r²SCAN+U+rVV10 gives Cs<sub>2</sub>LiVCl<sub>6</sub> (cesium lithium vanadium chloride) in P-3m1, trigonal an E<sub>f</sub> of -2.02 eV atom⁻¹. GGA-PBE predicts that NaClO<sub>4</sub> in F-43m, cubic has an E<sub>f</sub> of -0.44 eV atom⁻¹. As measured, NaClO4 (Cmcm) has a formation enthalpy of -386 kJ/mol (298 K).